Calculated properties

## Ta2VCN2(010) surface (space group Amm2, No. 38), 4.5 Å thin film
PBE results
workfunction: 4.0 eV

## CoCu3 (space group Cmcm), (001) surface, 3.5 Å film
PBE results
workfunction: 4.6 eV

## WC-type CrC(11-20) surface (space group P-6m2, No. 187), 4.0 Å thin film
PW91 results
remark: doubtful
workfunction: 4.4 eV

## SrN2 (space group I4/mmm), (001) surface, 12.6 Å film
LDA results
workfunction: 3.1 eV